gas-phase GeCl2 fragmenting into GeCl and atomic chlorine | PBE0-D3(BJ)//ωB97X-D3(BJ) (remark: not checked against measurements) | 0 K bond dissociation energy: 4.07 eV
the gas-phase reaction VO(OH)3 → VO(OH)2 + OH | a collision-limit estimate on ωB97M-V//PBE0-D3(BJ) (remark: not checked against measurements; unsure, as CCSD(T) disagrees) | log₁₀ of the upper-bound high-pressure-limit rate coefficient in s⁻¹ at 200 °C: -22.6 | log₁₀ of the upper-bound high-pressure-limit rate coefficient in s⁻¹ at 300 °C: -15.4 | log₁₀ of the upper-bound high-pressure-limit rate coefficient in s⁻¹ at 400 °C: -10.4